Q: What does MACE-MPA-0 (machine-learned potential) give for Ca₃ZrCAs₂ [P6̄m2]?
A: The wavenumber of the lowest-lying optical phonon at the Brillouin zone centre (negative if imaginary) is 55.81 cm⁻¹.

Q: What does PET-MAD-S 1.6+D3(BJ) (machine-learned potential) give for CaZnPI [R3m] (remark: doubtful: it relaxed to a cell whose proportions differ from the given one's by over 8%)?
A: The wavenumber of the lowest-lying optical phonon at the Brillouin zone centre (negative if imaginary) is 72.60 cm⁻¹.

Task: estimate the GGA-PBEsol result for Cd₂SeTe [P3m1] (+3% biaxial (0001) strain at constant perpendicular cell length).
Answer: wavenumber of the lowest-lying optical phonon at the Brillouin zone centre (negative if imaginary) 33.00 cm⁻¹

Task: estimate the PET-MAD-S 1.6 (machine-learned potential) result for TaNbCN [P4/mmm].
Answer: wavenumber of the lowest-lying optical phonon at the Brillouin zone centre (negative if imaginary) -165.0 cm⁻¹

Q: What does r²SCAN give for hexagonal-diamond Ge [P63/mmc] (+2.4% biaxial strain in the (0001) plane)?
A: The wavenumber of the lowest-lying optical phonon at the Brillouin zone centre (negative if imaginary) is 59.02 cm⁻¹.

Task: estimate the GGA-PBEsol result for α-Ta2C [P-3m1] (+2.4% biaxial strain in the (0001) plane, other dimensions held).
Answer: wavenumber of the lowest-lying optical phonon at the Brillouin zone centre (negative if imaginary) 119.2 cm⁻¹

Q: What does MACE-MPA-0 (machine-learned potential) give for EuTiO₂S [P4/mmm]?
A: The wavenumber of the lowest-lying optical phonon at the Brillouin zone centre (negative if imaginary) is -192.8 cm⁻¹.

Q: What does rVV10 give for AsSb3 [Cm]?
A: The wavenumber of the lowest-lying optical phonon at the Brillouin zone centre (negative if imaginary) is 33.63 cm⁻¹.

Q: What does GGA-PBEsol give for SrPbTiSnO₆ [P4mm]?
A: The wavenumber of the lowest-lying optical phonon at the Brillouin zone centre (negative if imaginary) is -101.5 cm⁻¹ and the one-third of the trace of the high-frequency dielectric tensor is 5.920.

Task: estimate the rigid-ion Morse (force field) result for TiO₂ [C222₁].
Answer: wavenumber of the lowest-lying optical phonon at the Brillouin zone centre (negative if imaginary) 20.61 cm⁻¹

Task: estimate the DFT-LDA result for BN [Fmm2] (-2.4% isotropic strain within the (010) plane).
Answer: wavenumber of the lowest-lying optical phonon at the Brillouin zone centre (negative if imaginary) 705.5 cm⁻¹

Q: What does DFT-LDA give for B₂NP [P3m1]?
A: The wavenumber of the lowest-lying optical phonon at the Brillouin zone centre (negative if imaginary) is 271.0 cm⁻¹.